aqueous cleavage of the Si-O bond of Si(OPO(OH)2)(OSiH3)2-OSiH3 (a cluster model of SiO2) by HF2⁻, 3 further explicit waters, etchant at 1 mol/L, an alternative to the lowest path found, associative path by r²SCAN-D4/SMD//B3LYP-D4 (remark: this method missed its lab check) -> Gibbs energy barrier at 25 °C (largest rise from the reactants or any minimum reached first) 26.5 kJ/mol
free-standing single layer of 1T-ZrS$_{2}$ with one adsorbed fluorine atom by r²SCAN+rVV10 (remark: depends on the cell's size; the same atoms are lower as another defect; one charge is never the lowest in HSE06 (negative U); such values missed their lab check) -> transition level above valence band (+1/0) -0.04 eV, transition level below conduction band (+1/0) 1.58 eV, transition level relative to the vacuum level (+1/0) -6.84 eV